Computed values

| compound | space group | method | result |
|---|---|---|---|
| RuMn₂Si | Pmm2 | r2SCAN | mean Bader charge (Mn) 0.44 e; mean Bader charge (Ru) -0.87 e; mean Bader charge (Si) -0.01 e |
| AgRb₂Br₃ | Pnma | r2SCAN+rVV10 | mean Bader charge (Rb) 0.84 e; mean Bader charge (Ag) 0.43 e; mean Bader charge (Br) -0.70 e |
| ThSe₂ | Pnma | r2SCAN+rVV10 | mean Bader charge (Th) 2.24 e; mean Bader charge (Se) -1.12 e |
| ZnMgSi₂As₄ | I4̄ | r2SCAN | mean Bader charge (Mg) 1.60 e; mean Bader charge (Zn) 0.60 e; mean Bader charge (Si) 1.34 e; mean Bader charge (As) -1.22 e |
| Cu₂La₂CaO₇ | I4/mmm | r2SCAN | mean Bader charge (Ca) 1.65 e; mean Bader charge (La) 2.11 e; mean Bader charge (Cu) 1.40 e; mean Bader charge (O) -1.24 e |
| InScLi₂Cl₆ | R3̄ | r2SCAN+rVV10 | mean Bader charge (Li) 0.91 e; mean Bader charge (Sc) 2.02 e; mean Bader charge (In) 0.85 e; mean Bader charge (Cl) -0.78 e |
| Ir₅VSc₂B₂ | P4/mbm | r2SCAN | mean Bader charge (Sc) 1.69 e; mean Bader charge (V) 1.27 e; mean Bader charge (Ir) -0.96 e; mean Bader charge (B) 0.07 e |
| Mo₄GaLi₂Rb₃O₁₆ | I4̄2d | r2SCAN | mean Bader charge (Rb) 0.90 e; mean Bader charge (Li) 0.90 e; mean Bader charge (Ga) 1.99 e; mean Bader charge (Mo) 2.70 e; mean Bader charge (O) -1.08 e |
| Ca₅Sb₂As₂ | Cmce | r2SCAN+rVV10 | mean Bader charge (Ca) 1.40 e; mean Bader charge (Sb) -1.43 e; mean Bader charge (As) -2.06 e |
| InAg₅Sr₆ | Immm | r2SCAN | mean Bader charge (Sr) 1.29 e; mean Bader charge (Ag) -1.26 e; mean Bader charge (In) -1.43 e |
| Ag5Br4F2 | C2/m | r2SCAN+rVV10 | mean Bader charge (Ag) 0.61 e; mean Bader charge (Br) -0.41 e; mean Bader charge (F) -0.71 e |
| SrTl₃Na₃I₈ | R3̄m | r2SCAN+rVV10 | mean Bader charge (Na) 0.87 e; mean Bader charge (Tl) 0.60 e; mean Bader charge (Sr) 1.54 e; mean Bader charge (I) -0.74 e |